crystal  space group  system  method  remark  result
CoCr<sub>2</sub>Ge  #216  -  LDA (VWN)  doubtful  near-Fermi-level density of states (DOS, window half-width ≈ 0.4 eV) 1.019 states/eV per atom; electron spin polarization in an energy window around E<sub>F</sub> 54.90 %; largest atomic spin magnetic moment 1.288 μ_B
InGaAsSb  Pmm2  neutral In-on-As antisite (site 3 of 3), 24-atom cell  HSE06  doubtful  total spin magnetic moment of the cell 0.500 μ_B; largest atomic spin magnetic moment 0.093 μ_B
Ir2AuZn3  Cmmm  neutral Ir vacancy, 24-atom cell  r2SCAN  -  near-Fermi-level density of states (DOS, window half-width ≈ 0.4 eV) 0.279 states/eV per atom
Sc4Ru3Pd  P4/mmm  Pt substituting for Pd, 1 in 4  r2SCAN+SOC  -  near-Fermi-level density of states (DOS, window half-width ≈ 0.4 eV) 0.535 states/eV per atom
Pd8In  I4/mmm  -  r2SCAN  -  density 11.62 g/cm3; mean distance to the closest neighbouring atom 2.775 Å; a-axis lattice constant 8.385 Å; c-axis length 3.929 Å; average bond length from Pd to its 12 closest atoms 2.788 Å
NbScSi  #129  neutral Nb vacancy defect, supercell size: 24 atoms  r2SCAN  -  avg. 1NN radial relaxation around the defect (+ outward, − inward) -0.043 Å; displacement d<sub>max</sub> of the most displaced host atom 0.147 Å
AlGaSc<sub>2</sub>O<sub>6</sub>  #148  -  PBEsol  -  Debye temperature derived from elastic moduli 661.9 K
Mg<sub>2</sub>SeI<sub>2</sub>  -  atomically thin sheet  r2SCAN  -  electron affinity χ 3.25 eV
Bi<sub>2</sub>MgSr  #139  -  HSE06  -  calculated energy band gap 0.00 eV
Mg<sub>2</sub>SbAs<sub>3</sub>  #36  -  sX-LDA  -  calculated energy band gap 0.79 eV
Zr5Al2Sb  Fmmm  Pb substituting for Sb, 1 in 4  HSE06  -  near-Fermi-level density of states (DOS, window half-width ≈ 0.4 eV) 0.800 states/eV per atom
SnZn<sub>2</sub>Mg<sub>2</sub>SiO<sub>8</sub>  #12  -  SevenNet-0 (machine-learned potential)  -  polycrystalline transverse sound velocity 3.391 km/s; Debye temperature derived from elastic moduli 506.7 K